Q: What does PBEsol give for the (11-20) face of Ge<sub>2</sub>Te<sub>3</sub> (space group R-3m, #166) (4.1 Å thick)?
A: The density of states within about 0.2 eV of the Fermi level is 0.589 states/eV per atom.

Task: estimate the r2SCAN+SOC result for ThPtIn (space group P-62m, #189).
Answer: density of states within about 0.2 eV of the Fermi level 0.401 states/eV per atom

Task: estimate the r²SCAN result for the (100) face of Sc<sub>2</sub>AgGa<sub>2</sub> (space group P4/mbm, #127) (6.7 Å thick).
Answer: density of states within about 0.2 eV of the Fermi level 0.998 states/eV per atom

Q: What does PBEsol give for a (10-10) film of Co3AuSn2 (about 11 Å thick (on the ordered crystal's own axes))?
A: The density of states within about 0.2 eV of the Fermi level is 0.931 states/eV per atom, the spin polarisation near the Fermi level is -40.42 % and the largest spin moment on one atom is 1.390 μB.

Task: estimate the SG4 result for the (101) face of NbRu<sub>5</sub>Al<sub>4</sub> (space group P4/mmm, #123) (8.9 Å thick).
Answer: density of states within about 0.2 eV of the Fermi level 0.654 states/eV per atom

Q: What does MVS give for the (110) surface of CaYS2 (space group P4/mmm) (5.5 Å film)?
A: The density of states within about 0.2 eV of the Fermi level is 0.332 states/eV per atom.

Task: estimate the r²SCAN result for the (100) surface of TaAsTe (space group Immm) (5.4 Å film).
Answer: density of states within about 0.2 eV of the Fermi level 0.498 states/eV per atom

Q: What does r²SCAN give for the (100) face of Hf<sub>4</sub>TiC<sub>5</sub> (space group I4/m, #87) (7.2 Å thick)?
A: The density of states within about 0.2 eV of the Fermi level is 0.101 states/eV per atom.

Task: estimate the HSE06 result for the (11-20) face of YZrB<sub>4</sub> (space group P6/mmm, #191) (6.4 Å thick).
Answer: density of states within about 0.2 eV of the Fermi level 0.385 states/eV per atom

Task: estimate the PBEsol result for the (11-20) face of PtAuAg<sub>2</sub> (space group R-3m, #166) (8.4 Å thick) (remark: doubtful).
Answer: density of states within about 0.2 eV of the Fermi level 0.590 states/eV per atom

Task: estimate the HSE12s result for the (100) surface of Ru2NiCuAl4 (space group I4mm) (6.0 Å film).
Answer: density of states within about 0.2 eV of the Fermi level 0.438 states/eV per atom

Q: What does HSE06 give for a (100) film of LaPtAuSi2 (about 11 Å thick (on the ordered crystal's own axes), with Zn for the outermost Au)?
A: The density of states within about 0.2 eV of the Fermi level is 0.332 states/eV per atom.

Q: What does N12 give for the (100) face of CaAg<sub>3</sub>In (space group I4mm, #107) (4.1 Å thick) (remark: doubtful)?
A: The density of states within about 0.2 eV of the Fermi level is 0.480 states/eV per atom.

Task: estimate the HSE06 result for the (110) face of Ba<sub>2</sub>ZnIn (space group Fm-3m, #225) (8.7 Å thick).
Answer: density of states within about 0.2 eV of the Fermi level 0.800 states/eV per atom

Task: estimate the vdW-DF2 result for Y2IrNiAl (space group No. 44).
Answer: density of states within about 0.2 eV of the Fermi level 0.795 states/eV per atom

Task: estimate the LDA result for Sc<sub>4</sub>STe<sub>5</sub> (space group C2/m, #12).
Answer: density of states within about 0.2 eV of the Fermi level 0.239 states/eV per atom

Task: estimate the optB88-vdW result for Mg<sub>2</sub>PtPd<sub>3</sub> (space group Cmmm, #65).
Answer: density of states within about 0.2 eV of the Fermi level 0.461 states/eV per atom

Task: estimate the HISS result for a (110) film of Pd8ZnIn2 (about 12 Å thick (on the ordered crystal's own axes), with Tl for the outermost In).
Answer: density of states within about 0.2 eV of the Fermi level 0.270 states/eV per atom

Task: estimate the LDA result for the (001) face of Fe<sub>6</sub>AlSi<sub>5</sub> (space group Immm, #71) (11.7 Å thick).
Answer: density of states within about 0.2 eV of the Fermi level 0.742 states/eV per atom

Q: What does SG4 give for a (101) film of Th2Ge (about 12 Å thick, with Ga for the outermost Ge)?
A: The density of states within about 0.2 eV of the Fermi level is 1.075 states/eV per atom.

Q: What does PBEsol give for Mn5ZnGa2 (space group I4/mmm) (remark: doubtful)?
A: The density of states within about 0.2 eV of the Fermi level is 0.626 states/eV per atom, the spin polarisation near the Fermi level is -57.97 %, the shear modulus (Hill average) is 83.63 GPa, the Young's modulus (Hill average) is 211.5 GPa, the elastic constant C11 is 222.9 GPa and the elastic constant C12 is 108.8 GPa.

Q: What does r²SCAN give for the (0001) face of Pd<sub>3</sub>In (space group P6<sub>3</sub>/mmc, #194) (20.4 Å thick)?
A: The density of states within about 0.2 eV of the Fermi level is 0.702 states/eV per atom.

Task: estimate the vdW-DF3-opt1 result for NbRhPtCu (space group I-4m2, #119).
Answer: density of states within about 0.2 eV of the Fermi level 0.426 states/eV per atom and mean Fermi velocity 5.575 10⁵ m/s

Task: estimate the PBEsol result for the (11-20) surface of Zr2VC (space group P63/mmc) (8.0 Å film).
Answer: density of states within about 0.2 eV of the Fermi level 0.943 states/eV per atom

Q: What does HSE06 give for a (0001) film of Al (roughly 14 Å in thickness, outermost Al sites occupied by Ag) (remark: doubtful)?
A: The density of states within about 0.2 eV of the Fermi level is 0.317 states/eV per atom.

Task: estimate the PBEsol result for the (100) face of In<sub>6</sub>Ga<sub>2</sub>Bi (space group C2/m, #12) (9.6 Å thick) (remark: doubtful).
Answer: density of states within about 0.2 eV of the Fermi level 0.409 states/eV per atom

Q: What does HSE06 give for the (10-10) face of Ti<sub>2</sub>AlN MAX phase (7.7 Å thick)?
A: The density of states within about 0.2 eV of the Fermi level is 0.603 states/eV per atom.

Task: estimate the HSE06 result for the (100) surface of ZrAu3 (space group Pmmn) (7.2 Å film).
Answer: density of states within about 0.2 eV of the Fermi level 0.724 states/eV per atom

Task: estimate the PBEsol result for Hf<sub>2</sub>Sn (space group I4/mcm, #140) (remark: doubtful).
Answer: density of states within about 0.2 eV of the Fermi level 0.343 states/eV per atom

Q: What does HSE12 give for a (10-10) film of Y<sub>3</sub>Ni<sub>2</sub>CuAl<sub>3</sub> (thickness: approx. 12 Å, indexing: ordered cell, substitution: Sc for outermost Y)?
A: The density of states within about 0.2 eV of the Fermi level is 0.570 states/eV per atom.

Q: What does LDA give for a sheet of Cu<sub>2</sub>STe (space group P4mm, #99) (4-layer stack)?
A: The density of states within about 0.2 eV of the Fermi level is 0.663 states/eV per atom.

Task: estimate the HSE06 result for the (110) surface of Sr3Mg2Au3Sn (space group Amm2) (8.2 Å film).
Answer: density of states within about 0.2 eV of the Fermi level 0.422 states/eV per atom